Computed values

bcc K, P = 4 GPa by AM05 -> DOS within ~0.2 eV of E$_F$ 0.684 states/eV per atom, Fermi velocity averaged over the Fermi surface 7.764 10⁵ m/s, Drude ħω_p (rms average over x, y and z) 4.794 eV, direction-averaged ρλ 16.50 10⁻¹⁶ Ω m²; vs measured: K (Im-3m) at ambient pressure: plasma energy 3.94 eV (from optical plasma edge, core polarisation neglected)
rhombohedral KNCO in #160 by HSE06@PBE -> theoretical band-gap energy 5.80 eV
monoclinic yttrium scandium aluminum nitride YSc$_4$AlN$_6$ in #6, shear strain of +2.4% between the [001] and [010] directions by PET-MAD-S 1.6 (machine-learned potential) -> strain energy per atom 2.796 meV atom⁻¹, shear stress 3.305 GPa
cubic magnesium zirconium nitride Mg$_4$ZrN$_4$ in #215, (001) plane strained biaxially by +1.5% by PBE -> effective mass of electrons 0.38 m_0
cubic BaSnO$_3$ by PBE -> wavenumber of the lowest-lying optical phonon at the Brillouin zone centre (negative if imaginary) 119.3 1/cm, optical birefringence (extraordinary minus ordinary) 0.000
trigonal CoNiPI in #156 by rev-vdW-DF2 -> E$_f$ -0.05 eV atom⁻¹
PdB in Pnma by TPSS -> theoretical band-gap energy 0.00 eV
trigonal copper gallium oxide CuGaO$_2$ in #156 by PBE -> cell length a 3.236 Å, lattice constant c 5.499 Å, volumetric mass density 5.503 g/cm^3, avg. NN distance r$_{NN}$ 1.922 Å, minimum first-shell coordination distance d$_{min}$ of O 1.844 Å, largest O–ligand distance in the first coordination shell 2.022 Å; vs measured: CuGaO2 (R-3m): density 6.034 g/cm³ (X-ray)
CuPt-ordered In$_{0.5}$Al$_{0.5}$P in #160, (0001) plane strained biaxially by -3.6%, remaining dimensions unchanged by PW91 -> effective mass of electrons 0.31 m_0
InGa2N3 in P3m1 by PET-OMat-S (machine-learned potential) -> E$_f$ -0.27 eV atom⁻¹
monoclinic PbSnSTe in #12, -0.5% strain applied along the [010] axis by PBE -> strain energy per atom 0.124 meV atom⁻¹, uniaxial stress σ (positive in tension) -0.256 GPa
hexagonal TlIn$_2$ intermetallic in #191, cell parameters taken from TlBi$_2$ by PBEsol -> theoretical band-gap energy 0.00 eV
orthorhombic titanium palladium silicide TiPdSi$_2$ in #26, (010) plane strained biaxially by +2% by PBEsol -> theoretical band-gap energy 0.00 eV
tetragonal Ga$_4$Al$_2$P$_3$Sb$_3$ in #115, P-4m2 ordering, 22% unlike pairs by PBE -> E$_f$ -0.26 eV atom⁻¹
tetragonal ordered Nb$_{0.5}$Ta$_{0.5}$O$_2$ in #119 by PBE -> DOS within ~0.2 eV of E$_F$ 0.255 states/eV per atom
TlGa3AlP5 in R3m by BLYP+D3(BJ) -> volume per atom 21.9 Å³ per atom
In3GaTe2S2 in P3m1, +1.5% biaxial strain in the (0001) plane, other dimensions held by r2SCAN+D3(BJ) -> effective mass of electrons 0.14 m_0
O1-NiO$_2$ in #164, (0001) plane strained biaxially by +1.5% by GW (G0W0@PBE) -> theoretical direct band gap 1.667 eV
ordered GeSTe$_{0.75}$Se$_{0.25}$, freestanding sheet by HSE06 (remark: doubtful: this k-mesh is coarse for a metal) -> work function Φ 4.74 eV
trigonal ordered Cd$_{0.5}$Hg$_{0.5}$S in #156, (10-10) plane strained biaxially by -1.2% by PBE -> volume per atom 26.2 Å³ per atom
trigonal ordered InTe$_{0.5}$Se$_{0.5}$ in #156 by GW (G0W0@PBE) -> theoretical band-gap energy 0.52 eV
trigonal ordered In$_{0.25}$Ga$_{0.75}$Te$_{0.25}$Se$_{0.75}$ in #156 by PBE+D3(BJ) -> hole conductivity effective mass (directional harmonic mean) 0.135 m_0, VRH shear modulus G 17.00 GPa, Young's modulus (Voigt–Reuss–Hill average) 42.53 GPa, elastic stiffness constant C$_{11}$ 77.19 GPa, elastic stiffness constant C$_{12}$ 21.06 GPa
trigonal zinc aluminum tin oxide ZnAl$_2$SnO$_6$ in #164, (0001) plane strained biaxially by -1% by LDA -> theoretical band-gap energy 0.00 eV
monoclinic platinum tungsten oxide PtWO$_4$ in #13 by PBE -> E$_f$ -1.27 eV atom⁻¹